DFT results

crystal; symmetry; system; expt.; method; remark; electron band mass [m₀]
monoclinic Ag₃SnP₇; P2₁/m, No. 11; -; -; r2SCAN; -; 0.36
W₂Mo₂S₅Se₃; -; 2D sheet; -; LDA; -; 0.41
trigonal Zn₂SSe; P3m1, No. 156; +1.5% [112̄0] uniaxial strain; -; r2SCAN; -; 0.16
monoclinic Sc₃InGa₂N₆; Cm, No. 8; -0.75% (001) biaxial strain; -; PBEsol; -; 0.45
tetragonal Pb₂BiTaO₆; I4/m, No. 87; -; -; PBE; -; 0.38
tetragonal AlNbO₄; P4̄m2, No. 115; -; -; rSCAN; doubtful; 0.76
tetragonal LiLaTi₂O₆; I4̄2m, No. 121; -; -; r2SCAN; doubtful; 0.77
InAl2P3; P3m1; -; -; PBE+D3; -; 0.35
tetragonal Pb₂ZrTiO₆; I4/m, No. 87; +1.5% (001) biaxial strain; -; PBEsol; doubtful; 0.78
orthorhombic AgGaSiO₄; I2₁2₁2₁, No. 24; under an applied pressure of 3 GPa; -; r2SCAN; -; 0.38
Cu2InAlO4; P-3m1; -; -; WC; -; 0.50
orthorhombic Sb₂O₃; Fdd2, No. 43; at the lattice parameters of Au₂O₃; -; r2SCAN; -; 0.29
trigonal CaTiO₂S; P3m1, No. 156; -; -; PBE; doubtful; 2.00
rhombohedral PbBr₂; R3̄m, No. 166; -; -; rev-vdW-DF2; -; 0.43
moissanite-6H (SiC); -; shear strain of +3.6% between the [112̄0] and [0001] directions; unstrained SiC (6H, P63mc): electron mass = 0.69 m_e; GFN1-xTB (tight binding); doubtful; 0.63
cubic CaSnO₃; -; -; -; WC; -; 0.18